Simulation summary

r2SCAN+rVV10 run on AgTeO3 (space group P21/m) finished: magnetization M = 0.0 μB/atom
r2SCAN+rVV10 run on CaP2O4F4 (space group C2/c) finished: magnetization M = 0.0 μB/atom
r2SCAN+rVV10 run on orthorhombic Cs4AsI (space group Pmn21) finished: magnetization M = 0.0 μB/atom
r²SCAN run on hexagonal tantalum phosphide (space group P63/mmc) finished: magnetization M = 0.0 μB/atom
GGA-PBE run on monoclinic CrGd3S6 (space group C2/m) finished: magnetization M = 0.0 μB/atom
r²SCAN run on tetragonal CoNiBi4O8 (space group P4/n) finished: magnetization M = 0.0 μB/atom
GGA-PBE run on K5Co2S6 (space group C2/m) finished: magnetization M = 0.0 μB/atom
r²SCAN run on tetragonal MnRbI3 (space group I4/mcm) finished: magnetization M = 0.0 μB/atom
GGA-PBEsol run on triclinic Ag2RuO6As (space group P-1) finished: magnetization M = 0.0 μB/atom
r²SCAN run on monoclinic barium pyrocarbonate (space group C2/c) finished: magnetization M = 0.0 μB/atom
r²SCAN run on rhombohedral barium nickel vanadate (space group R-3) finished: magnetization M = 0.0 μB/atom
r²SCAN run on rhombohedral AlBe3LiO5 (space group R3m) finished: magnetization M = 0.0 μB/atom
r²SCAN run on hexagonal Ag3AcY2O6 (space group P63/mcm) finished: magnetization M = 0.0 μB/atom
r²SCAN run on orthorhombic Zn2Ag2MgTm (space group C2221) (remark: 4f moments left out) finished: magnetization M = 0.0 μB/atom
r2SCAN+rVV10 run on orthorhombic Fe2BaTe3 (space group Amm2) finished: magnetization M = 0.0 μB/atom
r²SCAN run on tetragonal Mn3Li2S4 (space group I-42m) (remark: the magnetic order is undecided) finished: magnetization M = 0.0 μB/atom
r²SCAN run on Mn6NiZnC2 (space group Fm-3m) finished: magnetization M = 2.0 μB/atom
r²SCAN run on LaNiB4 (space group Cmmm) finished: magnetization M = 0.0 μB/atom
r²SCAN run on tetragonal AlCsSi (space group P4/nmm) finished: magnetization M = 0.0 μB/atom
r2SCAN+rVV10 run on tetragonal CdLa2Te4 (space group I-42d) finished: magnetization M = 0.0 μB/atom
r2SCAN+U run on rhombohedral Cr12BeGeO21 (space group R3) (remark: the magnetic order is undecided) finished: magnetization M = 0.3 μB/atom
r²SCAN run on tetragonal InBi2O4I (space group P4/mmm) finished: magnetization M = 0.0 μB/atom
r²SCAN run on CaVN2 (space group P21/m) finished: magnetization M = 0.0 μB/atom
HSEsol run on Li2MgAs2 (space group P-421m) finished: magnetization M = 0.0 μB/atom